According to r²SCAN+U, the (010) facet of orthorhombic MnVSbO₆ (space group Pbcn) (terminated by 2 O, with Mn beneath) has a tensile surface stress averaged over directions of 1.4 N/m.
According to r²SCAN with HSE06 band edges, a Mg-site vacancy (V(Mg)) in tetragonal ordered Mg₀.₅Cd₀.₂₅Zn₀.₂₅S (space group I-42m) (in the growth that favours it most) has a formation energy with Fermi level at valence band top (charge +4) of 0.69 eV, a formation energy with Fermi level at valence band top (charge +3) of 0.70 eV, a formation energy with Fermi level at valence band top (charge +2) of 0.77 eV, a formation energy with Fermi level at valence band top (charge +1) of 1.96 eV, a formation energy with Fermi level at valence band top (charge 0) of 2.67 eV and a formation energy with Fermi level at valence band top (charge -1) of 3.74 eV.
According to r²SCAN+rVV10, β-SnSe has a nearest neighbours (Sn–Se) of 2.70 Å.
At the HSE06 hybrid DFT level, an O-on-N antisite (O(N)) in beta-TaON (space group P2₁/c) shows a transition level above valence band (+1/0) of 3.13 eV and a transition level below conduction band (+1/0) of 0.02 eV.
According to r2SCAN meta-GGA, the (101) facet of tetragonal LaCuOTe (space group P4/nmm) (La-terminated, with CuO beneath, from the bulk band edges) has an ionization potential of 2.81 eV.
According to r2SCAN meta-GGA, one silver and one palladium atom with their lattice sites swapped in tetragonal Sc₄PdAg₃ (space group P4/mmm) (charge: 0) has an energy to exchange two nearby atoms of 0.00 eV.
At the r²SCAN+rVV10 level, the (30-1) surface of Zn2TeSe (space group Cm) (ending in ZnTeSe (out of Zn3Te2Se2) over Zn, from the bulk band edges) shows an ionization potential of 5.53 eV.
At the r2SCAN meta-GGA level, the (100) facet of orthorhombic ZnGaAlO₄ (space group Imma) (terminated by half a layer of O, with half a layer of Al, half a layer of O and ZnGaO₂ beneath) shows an outer atoms move out from slab middle (O) of 0.12 Å.
According to r2SCAN meta-GGA, the (001) facet of orthorhombic Sc₄AsS₂ (space group Cmcm) (ScAs-terminated, with Sc beneath) has a work function of 2.97 eV.
According to r2SCAN meta-GGA, the (10-10) facet of hexagonal La₃NiAlS₇ (space group P6₃) (S-terminated, with 2 Ni beneath and, on the other side, S-terminated, with LaS beneath) has a mean surface energy of 0.80 J/m², a filled surface states above valence top of 0.47 eV, an empty surface states below conduction bottom of 0.26 eV and a mean tensile surface stress averaged over directions of 0.2 N/m.
According to r2SCAN meta-GGA, the (100) facet of monoclinic NaZn(SO₄)F (space group C2/c) (O-terminated, with O and NaZnSF beneath, from the bulk band edges) has an electron affinity of 2.42 eV.
According to r2SCAN meta-GGA, the (102) surface of Au2AgAl (space group P4/mmm) (ending in Au over AgAl) has a work function of 4.78 eV.
According to HSE06 hybrid DFT, the (10-12) surface of CdZnSeS (space group P3m1) (ending in half a plane of S over Cd, from the bulk band edges) has an ionization potential of 7.16 eV.
According to r²SCAN+rVV10 with HSE06 band edges, F substituting for Te (F(Te)) in cubic ordered Mg₀.₂₅Cd₀.₇₅Te (space group P-43m) (in the growth that favours it most) has a formation energy with Fermi level at valence band top (charge +1) of 1.19 eV, a formation energy with Fermi level at valence band top (charge 0) of 2.93 eV, a formation energy with Fermi level at valence band top (charge -1) of 3.89 eV and a formation energy with Fermi level at valence band top (charge -2) of 6.49 eV.
According to r²SCAN+rVV10 with HSE06 band edges, F substituting for S (F(S)) in monoclinic Bi₂AsS₂ (space group C2/m) (site 4i at 0.33 0 0.42) (remark: further charges may be stable) has a transition level above valence band (+1/-1) of 0.62 eV and a transition level below conduction band (+1/-1) of 0.05 eV.
At the r²SCAN+U level, the (01-1) facet of triclinic MgV₄O₁₀ (space group P-1) (VO-terminated, with O beneath) shows a moment within spheres of topmost atoms (V) of 0.68 μB.